Q: What does PBEsol give for Cu2GaAlO4 (P2/m, No. 10)?
A: The effective mass of electrons is 0.57 m0.

Task: estimate the PBEsol result for Sc2MgCdIn2O8 (Pm).
Answer: effective mass of electrons 0.35 m0

Q: What does PBE give for ScPb2SbO6 (P4/mmm, No. 123)?
A: The effective mass of electrons is 0.32 m0.

Q: What does optB88-vdW give for HfSiO4 (Fmmm, No. 69)?
A: The effective mass of electrons is 0.75 m0.

Task: estimate the rVV10 result for WMo3Te8 (P-6m2, No. 187).
Answer: effective mass of electrons 0.53 m0

Task: estimate the SCAN result for BaSrHfZrO6 (P2/m, No. 10) (pressure: 4 GPa).
Answer: effective mass of electrons 0.52 m0

Q: What does GFN1-xTB (tight binding) give for GeSi5N8 (Pm)?
A: The effective mass of electrons is 0.88 m0.

Q: What does LDA give for Ge3Si3N8 (Pm, No. 6) (uniaxially strained by -2.25% along [010]) (remark: doubtful)?
A: The effective mass of electrons is 0.61 m0.

Task: estimate the GLLB-SC result for Li5SbO5 (C2/m) (+3% uniaxial strain along [001]).
Answer: effective mass of electrons 0.61 m0

Task: estimate the rev-vdW-DF2 result for ScGe2SbTe5 (P3m1, No. 156) (-1.5% (0001) biaxial strain) (remark: doubtful).
Answer: effective mass of electrons 0.62 m0

Q: What does vdW-DF-cx give for NaMgLaMoO6 (F-43m, No. 216)?
A: The effective mass of electrons is 0.98 m0.

Q: What does revPBE give for LaSb5O12 (R-3m, No. 166) (-2.4% (0001) biaxial strain)?
A: The effective mass of electrons is 0.97 m0.

Task: estimate the mBJ result for GeSiO4 (Cmmm).
Answer: effective mass of electrons 0.39 m0

Q: What does PBEsol give for LaLuAl2O6 (P4/mmm, No. 123) (pressure: 7.5 GPa)?
A: The effective mass of electrons is 0.47 m0.

Task: estimate the RPBE result for K4SnS4 (P-43m) (+0.75% biaxial strain in the (001) plane).
Answer: effective mass of electrons 0.45 m0

Q: What does PBEsol give for Ga2AlPAs2 (Cm, No. 8) (+2% (001) biaxial strain)?
A: The effective mass of electrons is 0.07 m0.